Compound & Symmetry & Case & Theory & Computed bandgap energy [eV] \\
\hline
YLuAl2O6 & P4/mmm & - & rev-vdW-DF2 & 2.96 \\
Ti4IrNi3 & R-3m & +1.6% biaxial strain in the (0001) plane & HSE03 & 0.00 \\